magnesium nickel oxide (Mg₅NiO₆) [C2/m] | r2SCAN+U | nearest neighbours (Mg–O) 2.09 Å | nearest neighbours (Ni–O) 2.11 Å
double perovskite Sr₂NdSbO₆ | r2SCAN | nearest neighbours (Sb–O) 1.99 Å | nearest neighbours (Nd–O) 2.33 Å | nearest neighbours (Sr–O) 2.52 Å
Ho(OH)₂Cl [P2₁/m] | r2SCAN+rVV10 | nearest neighbours (O–H) 0.97 Å | nearest neighbours (Ho–O) 2.30 Å | nearest neighbours (H–Cl) 2.45 Å
zinc beryllium selenide (ZnBeSe₂) [P-4m2] | r2SCAN | nearest neighbours (Be–Se) 2.27 Å | nearest neighbours (Zn–Se) 2.43 Å
GdMoO₄F [P2₁/c] | r2SCAN | nearest neighbours (Mo–O) 1.73 Å | nearest neighbours (Gd–F) 2.26 Å
strontium vanadium oxide (Sr₄V₄O₁₁) [Pm] | r2SCAN+U | nearest neighbours (V–O) 1.81 Å | nearest neighbours (Sr–O) 2.55 Å
erbium palladium sulfide (ErPd₃S₄) [Pm-3n] | r2SCAN | nearest neighbours (Pd–S) 2.35 Å | nearest neighbours (Er–S) 2.88 Å
copper niobium oxide (Cu₃NbO₄) [I-42m] | r2SCAN | nearest neighbours (Nb–O) 1.89 Å | nearest neighbours (Cu–O) 2.04 Å
lithium iron bromide (Li₂FeBr₄) [Cmmm] | r2SCAN+U | nearest neighbours (Fe–Br) 2.62 Å | nearest neighbours (Li–Br) 2.71 Å
nickel tin oxide (NiSnO₃) [R-3] | r2SCAN+U | nearest neighbours (Sn–O) 2.03 Å | nearest neighbours (Ni–O) 2.06 Å
calcium copper cobalt oxide (CaCu₃Co₄O₁₂) [Im-3] | r2SCAN | nearest neighbours (Cu–O) 1.84 Å | nearest neighbours (Co–O) 1.89 Å | nearest neighbours (Ca–O) 2.51 Å
bismuth tin oxide (Bi₃SnO₇) [C222₁] | r2SCAN | nearest neighbours (Sn–O) 2.04 Å | nearest neighbours (Bi–O) 2.22 Å
lead tungsten oxide (Pb₂WO₅) [C2/m] | r2SCAN | nearest neighbours (W–O) 1.77 Å | nearest neighbours (Pb–O) 2.31 Å
barium lutetium iron oxide (Ba₂LuFeO₆) [Fm-3m] | r2SCAN+U | nearest neighbours (Fe–O) 1.89 Å | nearest neighbours (Lu–O) 2.18 Å | nearest neighbours (Ba–O) 2.88 Å
1T-ZrS₂ | r2SCAN+rVV10 | nearest neighbours (Zr–S) 2.57 Å
potassium lithium sulfide (KLiS) [P4/nmm] | r2SCAN | nearest neighbours (Li–S) 2.52 Å | nearest neighbours (K–Li) 3.20 Å
CeTeCl [P4/nmm] | r2SCAN+rVV10 | nearest neighbours (Ce–Cl) 2.99 Å | nearest neighbours (Ce–Te) 3.27 Å
CeP [Fm-3m] | r2SCAN+rVV10 | nearest neighbours (Ce–P) 2.95 Å
SrSb2O4 [C2/m] | r2SCAN+rVV10 | nearest neighbours (Sb–O) 1.91 Å | nearest neighbours (Sr–O) 2.48 Å
NbOF3 [Cmcm] | r2SCAN+rVV10 | nearest neighbours (Nb–F) 1.87 Å | nearest neighbours (Nb–O) 1.88 Å
scandium chromium oxide (Sc₃CrO₆) [R-3] | r2SCAN+U | nearest neighbours (Cr–O) 1.97 Å | nearest neighbours (Sc–O) 2.05 Å
double perovskite Ba₂YbTaO₆ | r2SCAN | nearest neighbours (Ta–O) 1.99 Å | nearest neighbours (Yb–O) 2.21 Å | nearest neighbours (Ba–O) 2.97 Å
MnP-type PtGe [Pnma] | r2SCAN | nearest neighbours (Pt–Ge) 2.48 Å
Ag₂SiS₃ [Cc] | r2SCAN | nearest neighbours (Si–S) 2.07 Å | nearest neighbours (Ag–S) 2.51 Å